| Compound | Case | Method | Remark | Result |
|---|---|---|---|---|
| slab of Pca2_1 Hf0.5Zr0.5O2(111) in contact on both sides with the (111) surface of short-circuited platinum electrodes | 6 cation planes thick, ordered alloy, fcc Pt strained to fit the film, abrupt single-domain model, polarization counted from cubic fluorite, with La in place of all the outermost cations and 1/2 O removed for each outermost cation at its top interface, polarized toward the top interface | PBEsol with a finer k-mesh on r2SCAN+rVV10 geometries | the same calculation in HSE06 missed its lab check; an electrode reconstructed | electron barrier height for polarization directed away from the interface 2.14 eV; electron SBH at the interface on the head side of the polarization vector 2.68 eV; hole barrier height for polarization directed away from the interface 1.84 eV; p-type Schottky barrier with polarisation pointing towards the interface 1.30 eV |
| a shorted capacitor of polar (Pca21) Hf0.5Zr0.5O2 (001) between Ti-ended TiN(111) electrodes | 8 cation planes thick, ordered alloy, rock-salt TiN strained to fit the film, abrupt single-domain model, polarization counted from cubic fluorite, with 1/6 O removed for each outermost cation at its top interface, polarized away from the top interface | RPBE on r2SCAN+rVV10 geometries | the same calculation in HSE06 missed its lab check; the film became distorted at an interface | electron barrier height for polarization directed away from the interface 0.79 eV; electron SBH at the interface on the head side of the polarization vector 0.31 eV |